Relaxed structures from a DFT study of a recoiling N atom in Si2N2O; sinoite structure, axes c < b < a, bonded to 3 Si, 200-atom cell at 0 K, 59° from pointing at a bonded neighbour, on a line that passes 1.1 Å from the O atom 2.5 Å ahead

They can include metastable forms, forms that only their symmetry keeps from distorting, and reference structures, such as a clean host or a free molecule. Many lattices were held, and may come from another functional. Learned potentials proposed many of the starting structures, and made any amorphous part.

A supercell after a recoil (80 N, 40 O and 80 Si atoms), relaxed in r2SCAN:
200
Lattice="8.8825 -5.4931 9.7056 -13.3237 2.7465 4.8528 0 -10.9861 -9.7056" pbc="T T T"
O 0.107 -9.844 -7.6
Si -1.455 -10.169 -7.247
N -1.769 -10.309 -5.571
N 2.04 -10.289 -5.625
N -2.429 -7.546 -5.601
O 0.143 -12.121 -5.416
O -4.318 -9.422 -5.118
O 0.061 -6.668 -5.106
Si 1.65 -11.814 -4.913
Si -5.872 -9.049 -4.872
Si -1.385 -11.9 -4.777
Si -2.737 -9.082 -4.846
Si -1.504 -6.308 -4.846
N -1.053 -12.497 -3.161
N 1.993 -11.669 -3.224
N -2.236 -11.331 -3.194
N -11.235 -8.918 -3.188
N -6.248 -8.941 -3.189
N 2.561 -8.925 -3.183
N -2.437 -8.792 -3.167
N -10.713 -6.175 -3.186
N -6.915 -6.189 -3.176
N -1.865 -6.109 -3.171
O -8.756 -9.988 -2.76
O 4.494 -12.565 -2.686
O 0.046 -9.815 -2.71
O -4.396 -6.979 -2.658
O 0.082 -4.268 -2.636
Si -7.183 -10.184 -2.479
Si 1.613 -10.171 -2.452
Si 2.914 -12.9 -2.444
Si -1.531 -10.009 -2.38
Si -11.653 -7.413 -2.439
Si -5.944 -7.396 -2.421
Si -2.822 -7.317 -2.412
Si -7.253 -4.66 -2.423
Si -1.492 -4.612 -2.407
N 2.56 -13.048 -0.763
N -6.846 -10.345 -0.805
N 1.978 -10.31 -0.771
N -6.325 -7.572 -0.757
N 2.562 -7.563 -0.751
N -10.745 -4.799 -0.75
N 2.052 -4.82 -0.752
N 6.427 -13.05 -0.749
N -1.813 -10.23 -0.702
N -2.466 -7.506 -0.734
N -6.874 -4.81 -0.749
N -1.869 -4.774 -0.736
N -2.442 -2.044 -0.74
O -4.366 -9.404 -0.268
O 4.486 -9.434 -0.26
O -8.811 -6.654 -0.262
O 0.059 -6.631 -0.272
O 4.504 -14.903 -0.245
O 0.055 -12.159 -0.197
O -4.383 -3.895 -0.247
O 0.077 -1.16 -0.214
Si 2.931 -14.558 -0.007
Si 6.078 -14.564 0.02
Si -1.516 -11.795 -0.008
Si 1.622 -11.818 -0.001
Si -5.934 -9.077 -0.011
Si 2.916 -9.082 -0.009
Si -2.803 -9.03 0.018
Si -10.38 -6.312 -0.003
Si -7.247 -6.32 0
Si -1.508 -6.288 0.015
Si 1.633 -6.322 0
Si -11.694 -3.574 0.003
Si -5.952 -3.564 0.012
Si -2.815 -3.549 0.023
Si -1.499 -0.82 0.028
N 2.578 -14.41 1.678
N 6.475 -14.42 1.688
N -6.881 -11.663 1.664
N -1.892 -11.652 1.671
N 2.017 -11.663 1.672
N 7.024 -11.66 1.673
N -6.32 -8.927 1.66
N -2.456 -8.902 1.693
N 2.562 -8.923 1.67
N -6.889 -6.172 1.673
N -1.874 -6.163 1.688
N 1.969 -6.179 1.681
N -11.342 -3.425 1.682
N -6.323 -3.415 1.693
N -2.465 -3.416 1.698
N 2.532 -3.439 1.683
N -10.73 -0.681 1.679
N -6.899 -0.674 1.686
N -1.875 -0.68 1.695
O -4.379 -12.563 2.181
O 4.53 -12.57 2.156
O 0.061 -9.819 2.168
O -4.386 -7.051 2.183
O 4.479 -7.051 2.181
O -8.836 -4.319 2.161
O 0.04 -4.307 2.201
O -4.383 -1.551 2.201
Si -2.805 -12.899 2.423
Si 2.96 -12.893 2.418
Si 6.101 -12.909 2.431
Si -7.262 -10.156 2.43
Si 1.629 -10.159 2.427
Si -1.513 -10.149 2.424
Si -5.953 -7.409 2.422
Si -2.815 -7.395 2.443
Si 2.909 -7.412 2.429
Si -10.406 -4.668 2.425
Si -7.27 -4.66 2.421
Si 1.601 -4.668 2.44
Si -11.675 -1.906 2.434
Si -5.948 -1.897 2.44
Si -7.239 0.84 2.438
Si -1.53 -4.651 2.452
Si -2.809 -1.902 2.476
N -2.433 -13.052 4.097
N 2.611 -13.036 4.102
N -1.862 -10.301 4.102
N 1.994 -10.301 4.105
N 7.019 -10.288 4.1
N -6.323 -7.556 4.096
N -2.458 -7.563 4.114
N 2.565 -7.558 4.107
N 6.426 -7.551 4.099
N -6.935 -4.804 4.101
N -1.898 -4.828 4.118
N 1.992 -4.811 4.107
N -2.451 -2.076 4.143
N 2.659 -2.058 4.099
N -6.318 -2.04 4.132
N -10.743 0.671 4.102
N -6.835 0.693 4.124
O -4.424 -3.936 4.524
O 0.075 -12.176 4.561
O -4.387 -9.424 4.57
O 4.504 -9.415 4.591
O 0.058 -6.674 4.559
O 4.515 -3.958 4.588
Si -1.491 -11.816 4.842
Si 1.636 -11.818 4.845
Si -5.951 -9.07 4.849
Si -7.273 -6.328 4.847
Si -5.971 -3.583 4.828
O -8.773 -1.141 4.787
Si -2.82 -9.08 4.853
Si 2.935 -9.068 4.857
Si 6.071 -9.067 4.86
Si -1.508 -6.337 4.859
Si 1.618 -6.325 4.856
Si -2.856 -3.601 4.869
Si 2.945 -3.585 4.853
Si -10.382 -0.828 4.879
Si -7.199 -0.79 4.919
Si -11.669 1.918 4.858
N -2.476 -8.944 6.533
N 2.582 -8.925 6.534
N 6.438 -8.889 6.532
N -6.896 -6.167 6.523
N -1.831 -6.232 6.539
N 1.968 -6.179 6.533
N 6.995 -6.158 6.526
N -6.365 -3.415 6.508
N 2.561 -3.437 6.522
N -2.647 -3.59 6.566
O 0.067 -9.782 7.031
O -4.377 -7.041 7.024
O 4.49 -7.04 7.049
O 0.023 -4.316 7.017
O -4.348 -1.626 6.971
Si -2.652 -1.939 7.204
Si -1.501 -10.153 7.278
Si -5.942 -7.4 7.277
Si -2.813 -7.423 7.281
Si 2.921 -7.402 7.288
Si 6.06 -7.386 7.296
Si -7.288 -4.671 7.285
Si -1.55 -4.693 7.271
Si 1.593 -4.655 7.276
Si -5.835 -2.01 7.304
Si -10.361 0.798 7.272
N -6.312 -2.07 8.934
N -2.466 -2.032 8.942
N -2.456 -7.555 8.96
N 2.557 -7.55 8.963
N -1.877 -4.808 8.959
N 1.978 -4.801 8.954
N 7.015 -4.806 8.961
O 0.054 -6.667 9.446
O -4.384 -3.912 9.459
Si -1.514 -6.316 9.703
Si 1.618 -6.313 9.71
Si -5.949 -3.592 9.718
Si -2.805 -3.548 9.686
Si -7.251 -0.843 9.703
N -2.438 -3.423 11.371
O 0.075 -4.299 11.929
Si -1.502 -4.655 12.13
Si -5.946 -1.909 12.143
